Calculated properties

According to r2SCAN meta-GGA, Mn3Rh12Ir (P4/mmm) has a Mn 3d projected DOS at the Fermi level (states/eV per Mn atom) of 0.50, a Rh 4d projected DOS at the Fermi level (states/eV per Rh atom) of 1.03 and an Ir 5d projected DOS at the Fermi level (states/eV per Ir atom) of 1.07. According to r2SCAN meta-GGA, Y3Ni3Zn (Cmcm) has an Y 4d projected DOS at the Fermi level (states/eV per Y atom) of 0.69, a Ni 3d projected DOS at the Fermi level (states/eV per Ni atom) of 0.35 and a Zn 3d projected DOS at the Fermi level (states/eV per Zn atom) of 0.009. According to r2SCAN meta-GGA, Ag8Ga2Al (C2/m) has an Ag 4d projected DOS at the Fermi level (states/eV per Ag atom) of 0.052, a Ga 4s projected DOS at the Fermi level (states/eV per Ga atom) of 0.087, a Ga 4p projected DOS at the Fermi level (states/eV per Ga atom) of 0.46 and an Al 3p projected DOS at the Fermi level (states/eV per Al atom) of 0.54. According to r2SCAN meta-GGA, Ba3Pt2Au (Cmmm) has a Ba 5d projected DOS at the Fermi level (states/eV per Ba atom) of 0.44, a Pt 5d projected DOS at the Fermi level (states/eV per Pt atom) of 0.075 and an Au 5d projected DOS at the Fermi level (states/eV per Au atom) of 0.025. According to r2SCAN meta-GGA, SrCu4Sn2 (I4/mcm) has a Sr 4d projected DOS at the Fermi level (states/eV per Sr atom) of 0.32, a Cu 3d projected DOS at the Fermi level (states/eV per Cu atom) of 0.10, a Sn 5s projected DOS at the Fermi level (states/eV per Sn atom) of 0.038 and a Sn 5p projected DOS at the Fermi level (states/eV per Sn atom) of 0.48. At the r2SCAN meta-GGA level, Hf2Au2Zn15 (R-3m) shows a Hf 5d projected DOS at the Fermi level (states/eV per Hf atom) of 0.89, an Au 5d projected DOS at the Fermi level (states/eV per Au atom) of 0.050 and a Zn 3d projected DOS at the Fermi level (states/eV per Zn atom) of 0.006. According to r2SCAN meta-GGA, FeCo2Ni3 (P2_1/m) has a Fe 3d projected DOS at the Fermi level (states/eV per Fe atom) of 0.55, a Co 3d projected DOS at the Fermi level (states/eV per Co atom) of 0.91 and a Ni 3d projected DOS at the Fermi level (states/eV per Ni atom) of 0.77. According to r2SCAN meta-GGA, SrGdFe4C4 (P4/mmm) has a Sr 4d projected DOS at the Fermi level (states/eV per Sr atom) of 0.22, a Gd 5d projected DOS at the Fermi level (states/eV per Gd atom) of 0.35, a Gd 4f projected DOS at the Fermi level (states/eV per Gd atom) of 0.078, a Fe 3d projected DOS at the Fermi level (states/eV per Fe atom) of 0.74 and a C 2p projected DOS at the Fermi level (states/eV per C atom) of 0.15. According to r2SCAN meta-GGA, Nb2Be17 (R-3m) has a Nb 4d projected DOS at the Fermi level (states/eV per Nb atom) of 0.99. According to r2SCAN meta-GGA, Ta3Nb4Zn (P4/mmm) has a Ta 5d projected DOS at the Fermi level (states/eV per Ta atom) of 1.01, a Nb 4d projected DOS at the Fermi level (states/eV per Nb atom) of 1.12 and a Zn 3d projected DOS at the Fermi level (states/eV per Zn atom) of 0.027. At the r²SCAN+rVV10 level, Sr2SnSbSe5 (Cmc21) shows a Sr 4d projected DOS at the Fermi level (states/eV per Sr atom) of 0.046, a Sn 5s projected DOS at the Fermi level (states/eV per Sn atom) of 0.18, a Sn 5p projected DOS at the Fermi level (states/eV per Sn atom) of 0.085, a Sb 5s projected DOS at the Fermi level (states/eV per Sb atom) of 0.007, a Sb 5p projected DOS at the Fermi level (states/eV per Sb atom) of 0.49 and a Se 4p projected DOS at the Fermi level (states/eV per Se atom) of 0.11. According to r2SCAN meta-GGA, Sc2V4Al3C3 i-MAX phase has a Sc 3d projected DOS at the Fermi level (states/eV per Sc atom) of 0.65, a V 3d projected DOS at the Fermi level (states/eV per V atom) of 1.20, an Al 3p projected DOS at the Fermi level (states/eV per Al atom) of 0.16 and a C 2p projected DOS at the Fermi level (states/eV per C atom) of 0.071.